Simulation summary

We ran HSE on Se substituting for S (site 1 of 2) in Zn7S2Te5 (space group R3m) (25% Se) and found that its lattice constant a is 4.222 Å, its lattice constant c is 72.32 Å, its mean distance from the doped site to its 4 nearest neighbours is 2.525 Å and its change in volume per atom is 0.930 %.
We ran r²SCAN on S_Br (next to 1 Mn) in MnRb2Br4 (space group #139) (1 in 16) and found that its lattice constant a is 5.316 Å, its lattice constant c is 16.84 Å, its mean distance from the doped site to its nearest neighbour is 2.189 Å and its change in volume per atom is -1.440 %.
We ran r2SCAN+rVV10 on Cr_Mn in PtMnSe4 (space group #12) (1 in 6) (remark: not the ground state; doubtful) and found that its lattice constant a is 12.67 Å.
We ran r2SCAN+rVV10 on CoTeBr (space group #12) and found that its lattice constant a is 13.38 Å, its lattice constant b is 3.591 Å and its lattice constant c is 6.446 Å.
When CuNiTe (space group #216) is calculated with GGA-PBEsol, the lattice constant a is 5.785 Å, the density is 8.570 g/cm³, the mean distance to the nearest neighbour is 2.505 Å and the shortest distance between two atoms is 2.505 Å.
We ran r²SCAN on Zr_Ti (site 2 of 2) in V3TaTi4C4 (space group #160) (1 in 8) and found that its lattice constant a is 6.012 Å, its lattice constant c is 14.54 Å, its mean distance from the doped site to its 3 nearest neighbours is 2.238 Å and its change in volume per atom is 2.087 %.
When Sc5Si2Bi (space group #69) is calculated with r²SCAN, the lattice constant a is 10.34 Å, the lattice constant b is 10.34 Å and the lattice constant c is 12.75 Å.
We ran r²SCAN on Sn3Si11C2 (space group #156) and found that its lattice constant a is 3.806 Å and its lattice constant c is 25.45 Å.
When Fe substituting for Co in CoSi4 (space group P3121) (1 in 6) is calculated with r²SCAN, the lattice constant a is 5.711 Å, the lattice constant c is 7.264 Å, the mean distance from the doped site to its 8 nearest neighbours is 2.310 Å and the change in volume per atom is 0.154 %.
We ran GGA-PBEsol on Mg_Cu (next to 3 Ag and 9 Cu) in CuAgCo2 (space group #156) (16.7% Mg) and found that its lattice constant a is 2.616 Å, its lattice constant c is 25.44 Å, its mean distance from the doped site to its 12 nearest neighbours is 2.703 Å and its change in volume per atom is 1.980 %.
When N_C (site 4 of 4) in TiTa2C3 (space group #164) (1 in 24) is calculated with r²SCAN, the lattice constant a is 3.129 Å, the lattice constant c is 15.28 Å, the mean distance from the doped site to its 6 nearest neighbours is 2.278 Å and the change in volume per atom is -0.116 %.
We ran HSE on S_O (3-fold site) in strontium tin oxide (space group #74) (4.17% S) and found that its lattice constant a is 5.712 Å, its lattice constant b is 8.273 Å, its lattice constant c is 5.764 Å, its mean distance from the doped site to its 2 nearest neighbours is 2.366 Å and its change in volume per atom is 3.196 %.
When Au substituting for Pd (4-fold site) in Y2Pd3RhGe4 (space group C222) (1 in 9) is calculated with r²SCAN, the lattice constant a is 5.788 Å, the lattice constant b is 5.777 Å, the lattice constant c is 10.83 Å, the mean distance from the doped site to its 4 nearest neighbours is 2.568 Å and the change in volume per atom is 0.566 %.
We ran r²SCAN on Zn substituting for Ge in Sc4Ir7Ge6 (space group Im-3m) (1 in 12) and found that its lattice constant a is 8.144 Å, its mean distance from the doped site to its 5 nearest neighbours is 2.609 Å and its change in volume per atom is -0.110 %.
When Ag2TeS (space group Pc) is calculated with r²SCAN, the lattice constant a is 4.352 Å, the lattice constant b is 5.589 Å and the lattice constant c is 8.743 Å.
When Cu_Rh (site 1 of 2) in Al16Rh7Ti6 (space group #225) (1 in 7) is calculated with r²SCAN, the lattice constant a is 12.03 Å, the mean distance from the doped site to its 8 nearest neighbours is 2.501 Å and the change in volume per atom is -0.295 %.